Simulation summary

1. Ag2ZnSiSSe3 (Cm): BEEF-vdW electron effective mass m* 0.11 m_0
2. Mg3Sb2O8 (R-3m): TASK electron effective mass m* 0.41 m_0
3. Rb2SrCdCl6 (Fm-3m): PBEsol+D3(BJ) electron effective mass m* 0.37 m_0
4. YAgTe2 (P2_12_12_1): DFT (LDA) electron effective mass m* 0.64 m_0
5. Sc2In3Ga3N8 (P3m1): DFT-PBEsol electron effective mass m* 0.16 m_0
6. Cu3Sc3SeS5 (P31m): SOGGA (remark: doubtful: it relaxed to a cell whose proportions differ from the given one's by over 8%) electron effective mass m* 1.12 m_0
7. Cu2ZnIn2Se5 (Cm): hybrid DFT (HSE06) electron effective mass m* 0.09 m_0
8. HfZrRh2As2 (P-4m2): DFT-PBEsol electron effective mass m* 0.43 m_0
9. Li2MgThTe4 (P2/m): DFT-PBEsol electron effective mass m* 0.49 m_0
10. CaHg2Zn2Te5 (R3m): DFT-PBEsol (remark: doubtful: the gap is so narrow that the bands may be inverted) electron effective mass m* 0.04 m_0
11. RbPtO6Br (P312): r²SCAN+D3(BJ)-ATM electron effective mass m* 1.95 m_0
12. Rb2PoCl6 (Fm-3m): MS-B86bl electron effective mass m* 0.91 m_0
13. SrCa2TeSe2 (Cm): mBEEF (remark: doubtful) electron effective mass m* 0.41 m_0
14. Ag2ZnCl4 (I-4): DFT-PBEsol electron effective mass m* 0.35 m_0
15. Cs2Hg2Br2ICl3 (Pm): DFT-PBEsol electron effective mass m* 0.47 m_0
16. SrCu2Te2 (I4/mmm): MVS electron effective mass m* 0.27 m_0